Simulation summary

Q: What does rev-vdW-DF2 give for Mn5 cluster adsorbed on clean GaAs(110) (best structure from the search, no reaction with the substrate) (remark: the same calculation in r2SCAN+rVV10 missed its lab check; includes a change of depth between the clusters; a larger cell may hold a lower, longer shape; rests on an intact structure that is metastable against reacting with the surface; the flat form isn't level)?
A: The ΔE of fission into supported clusters of size 3 and 2 is -0.08 eV.